Simulation summary

Calculations on the reaction HCOOH* → HCO* + OH* on Ru(0001) precovered with 1.9 (EtCp) per nm² (1.59 nm² cell) with harmonic transition-state theory on optB88-vdW//rev-vdW-DF2 (remark: the same calculation in rev-vdW-DF2 missed its lab check on clean surfaces' barriers; any barrier to entering the layer is left out) yield a log₁₀ of the reaction probability per gas-surface collision at 300 °C, without blocking by the layer of 0.0.
Calculations on HCOOH* → COOH* + H* on Mo(110) precovered with 10.7 F/nm² (1.12 nm² cell) with harmonic transition-state theory on r2SCAN+rVV10//rev-vdW-DF2 (remark: the same calculation in rev-vdW-DF2 missed its lab check on clean surfaces' barriers; the layer has a lower arrangement that the search missed; the barrier may be too high, as the path starts above the reactants' lowest state; the layer rearranges into a higher form than its reference, and a lower one may exist; any barrier to entering the layer is left out) yield a log₁₀ of the reaction probability per gas-surface collision at 300 °C, without blocking by the layer of 0.0.
With harmonic transition-state theory on rev-vdW-DF2, we obtain for the reaction Rh(C2H4)2(acac)* → Rh(CH3C(O)CHC(CH2)O)(C2H4)2* + H* on Rh(111) precovered with 23.5 B per nm² (1.57 nm² cell, acac: acetylacetonate) (remark: this method missed its lab check on clean surfaces' barriers; the layer has a lower arrangement that the search missed; the search may have missed a lower arrangement of the layer) a log10 of the reactive sticking coefficient at 300 °C of -0.1.